| formula | space group | case | theory | result |
|---|---|---|---|---|
| BaPdCuSi | R3m | - | r2SCAN meta-GGA | density of states within about 0.2 eV of the Fermi level 0.399 states/eV per atom; mean Fermi velocity 6.439 10⁵ m/s; Drude plasma energy (mean over directions) 5.042 eV; Drude plasma energy (in the basal plane) 6.109 eV; Drude plasma energy (along c) 1.279 eV; resistivity times mean free path, ρλ (mean over directions) 15.99 10⁻¹⁶ Ω m² |
| Ta4Mo3 | R-3m | - | r2SCAN+D3(BJ)+SOC | volume 16.6 Å³ per atom |
| Ba2SrMn2O8 | R-3m | (0001) plane strained biaxially by -1.5% | HSE12 | calculated band gap 4.05 eV |
| YScCS | P-6m2 | - | HISS | lowest optical phonon at the zone centre (negative if imaginary) 83.60 cm⁻¹ |
| delafossite AgAlO2 | R-3m | -0.75% biaxial strain in the (10-10) plane | evGW0@PBEsol | calculated smallest direct gap 3.676 eV |
| Sc3CoAl3Si2 | P-62m | - | r2SCAN meta-GGA | density 3.721 g/cm³; mean distance to the nearest neighbour 2.574 Å; lattice constant a 6.561 Å; lattice constant c 3.961 Å; mean distance from Si to its 9 nearest neighbours 2.730 Å |
| Ni6SiGa | P4/mmm | - | HSE06 hybrid DFT | calculated band gap 0.00 eV |
| Ti3SeS | Cmcm | - | HSE06 hybrid DFT | volume 19.1 Å³ per atom |